Calculated properties

| Compound | Functional | Remark | Thermochemical threshold Eth(0 K) [eV] |
|---|---|---|---|
| the gas-phase ion-pair formation e⁻ + Ta(NH2)3 → Ta(NH2)2⁺ + NH2⁻ + e⁻ | B2GP-PLYP-D3(BJ)//ωB97X-D3(BJ) | not checked against measurements; a ground state's spin is unsure | 10.07 |